Simulation summary

Calculations on FeGa2N3 (No. 36) with Meep, on r2SCAN with the gap of HSE06 yield a wire grid polariser extinction ratio (ER) at 193 nm of 39.9 dB and a TM transmittance of the wire grid at 193 nm of 29 %.